CuHgTeI [Pmma], gap: HSE06, wavelength: 589, thickness: 30 by r2SCAN with spin-orbit coupling, by independent particles and with the shift to HSE06's gap, where absorption reaches 1 per μm => absorption onset (α = 1 μm⁻¹) with SOC 1.92 eV